Task: estimate the PET-MAD-S 1.6 (machine-learned potential) result for CdHgC₂N₄ in R3̄m, no. 166 (superlattice, 2/2 stacking).
Answer: E_f 0.17 eV per atom

Q: What does SevenNet-0+D3(BJ) (machine-learned potential) give for LiNbFePb in F4̄3m, no. 216?
A: The Hill shear modulus is 43.57 GPa, the modulus of elasticity (Hill average) is 119.9 GPa, the single-crystal elastic constant C11 is 212.6 GPa, the single-crystal elastic constant C12 is 135.2 GPa, the single-crystal elastic constant C44 is 47.15 GPa and the maximum phonon frequency at Γ (simulation cell) is 437.8 1/cm.

Task: estimate the r²SCAN result for MnCoFe₆Pd₂Ni₂ in Pm, no. 6 (superlattice, 1/1 stacking) (remark: doubtful: it includes the strain energy of another functional's geometry).
Answer: E_f 0.04 eV per atom

Q: What does HSE06 give for an isolated sheet of Pb₂Bi₂S₅ (bilayer, 0° twist, S atop Bi) (remark: doubtful: the run may have ended in a false, metastable or unconverged electronic or spin state)?
A: The electron affinity χ is 5.13 eV.

Q: What does rSCAN give for MgCu₂SnSe₂S₂ in P2, no. 3 (superlattice, 1/1 stacking) (remark: doubtful: the gap is so narrow that the bands may be crossed or inverted)?
A: The computed energy gap is 0.07 eV.

Q: What does PET-MAD-S 1.6 (machine-learned potential) give for Zr2TaBi in P4/mmm?
A: The E_f is -0.19 eV per atom.

Task: estimate the PBEsol result for MoWB₄ in R3̄m, no. 166 (superlattice, 2/2 stacking).
Answer: E_f -0.44 eV per atom

Q: What does TM give for Ni₃Au in C2/m, no. 12?
A: The average DOS within approximately ±0.4 eV of the Fermi level is 1.244 states/eV per atom, the spin polarisation near the Fermi level is -66.49 % and the maximum local spin moment is 0.639 μB.